Zn and Ta co-doped wurtzite AlN (8.33% and 4.17% of cation sites, respectively), 0 GPa, Al$_{42}$Zn$_{4}$Ta$_{2}$N$_{48}$ quasirandom supercell, single configuration by r2SCAN+rVV10 -> effective coordination number of Al 4.0, mean bond length of Al 1.891 Å, effective coordination number of Zn 4.0, mean bond length of Zn 2.019 Å, effective coordination number of Ta 3.9, mean bond length of Ta 1.937 Å
fluorine incorporated in place of oxygen in an amorphous In-Zn-O network (In-to-Zn ratio of 1 to 5), site: O, original first shell: 3 Zn at 1.96/1.98/2.00 Å + 1 In at 2.23 Å by HSE06 (remark: a learned potential made the glass; not checked against measurements; one site in one model) -> reaction energy of filling the O vacancy (negative if favourable) (from ½F2, charge 0 when empty and +1 when filled, Fermi level at the conduction band minimum) -4.51 eV, reaction energy of filling the O vacancy (negative if favourable) (from ½F2, charge +2 when empty and +1 when filled, Fermi level at the conduction band minimum) -4.71 eV
surface reaction ZnCl(ads) → Zn(ads) + Cl(ads) on Cu(111) by rev-vdW-DF2 (remark: this method puts whole depositions too far uphill) -> reaction energy (each species adsorbed separately) 0.15 eV
loss of one H atom from adsorbed CH$_{2}$NC(CH$_{3}$)NC to the Co/Si-terminated CoSi(100) surface, leaving CHNC(CH$_{3}$)NC* and H* by rev-vdW-DF2 -> C-H distance in the transition state (breaking bond) 1.62 Å, magnitude of the transition state's imaginary frequency (rigid slab) 764 cm-1, net Bader charge on the adsorbate in the transition state -1.36 e, zero-point correction to the forward barrier -0.13 eV
wolfram (#229), isolated [100] nanowire with a diameter of 1.7 nm, made, 45 atoms in one repeat length by RPBE on rescaled r2SCAN geometries (remark: this method missed its lab check on elements' work functions) -> work function 4.14 eV
the gas-phase dissociative ionization e⁻ + TiF(NH3) → Ti(NH3)⁺ + F + 2 e⁻ by B2GP-PLYP-D3(BJ)//ωB97X-D3(BJ) (remark: not checked against measurements; a ground state's spin is unsure) -> thermochemical threshold energy at 0 K 11.34 eV
Ca and Zr co-doped wurtzite AlN (25% and 25% of cation sites, respectively), 0 GPa, Al$_{24}$Ca$_{12}$Zr$_{12}$N$_{48}$ quasirandom supercell, single configuration by PBEsol (remark: not checked against measurements) -> lattice constant a 3.434 Å, lattice constant c 5.109 Å
isolated Br⁰–Y⁰ atom pair, zero of energy at infinitely separated atoms, lowest electronic state obtained by scalar-relativistic LDA (remark: not checked against measurements) -> interaction energy (2.2 Å apart) -4.616 eV
gas-phase electron-impact dissociative ionization Zn(NCO) + e⁻ → Zn⁺ + NCO + 2e⁻ by ωB97M-V//ωB97X-D3(BJ) (remark: not checked against measurements) -> thermochemical threshold energy at 0 K 11.31 eV
3C-SiC (F-43m), Ni on C's site, charge +2, Ni relaxed off the site, like an interstitial beside a vacancy, no free-carrier scattering, 1e20 defects/cm³ by r2SCAN + T-matrix and Boltzmann transport (remark: this method missed its lab check on dopants that give free carriers; the defect's scattering is probably a little low) -> mean phonon-defect scattering rate from the force-constant change alone (2 THz) 0.58 ns⁻¹, mean phonon-defect scattering rate from the force-constant change alone (3 THz) 4.7 ns⁻¹, mean phonon-defect scattering rate from the force-constant change alone (4 THz) 42 ns⁻¹, mean phonon-defect scattering rate from the force-constant change alone (6 THz) 87 ns⁻¹, mean phonon-defect scattering rate from the force-constant change alone (8 THz) 160 ns⁻¹, mean phonon-defect scattering rate from the force-constant change alone (12 THz) 130 ns⁻¹
Zn at the (11-22)[1-100] symmetric tilt grain boundary in hcp Ru, one solute atom per 0.95 nm² by r2SCAN (remark: only its sign was checked against measurements; the host has moments that may be an artifact) -> Rice-Wang change in the work of separation per solute atom (negative if embrittling) (solute at its most stable site on either fracture surface) -1.23 eV, change in the work of separation per area (solute at its most stable site on either fracture surface) -0.21 J/m²
a shorted capacitor of tetragonal (P4mm) BaTiO3 (001) between RuO2-ended SrRuO3(001) electrodes, 17 cation planes thick, ending in BaO, at -2% biaxial strain, cubic perovskite SrRuO3 strained to fit the film, abrupt single-domain model, planes counted from the interface that the polarization points away from by r2SCAN+rVV10 (remark: not checked against measurements) -> density of states at the Fermi level in cation plane 7 4.7e-08 per eV per cation, density of states at the Fermi level in cation plane 8 1.1e-07 per eV per cation, density of states at the Fermi level in cation plane 9 6.1e-09 per eV per cation, density of states at the Fermi level in cation plane 10 1.5e-06 per eV per cation, density of states at the Fermi level in cation plane 11 9.3e-08 per eV per cation, density of states at the Fermi level in cation plane 12 2.7e-05 per eV per cation